Computed values

a-InGaZnO4 model prepared by cooling at 3 K/ps, O atom (bonded to 3 In and 1 Ga; 3.02 Å from the defect) at an O vacancy (charge 0; the missing O was bonded to 2 In and 1 Zn; nearest metals In at 1.8 Å, In at 1.9 Å, Zn at 2.0 Å, Ga at 3.0 Å and Zn at 3.4 Å) by r²SCAN (remark: such values missed their lab check; a learned potential made the glass) -> C_Q(¹⁷O) 2.27 MHz, EFG asymmetry parameter η 0.80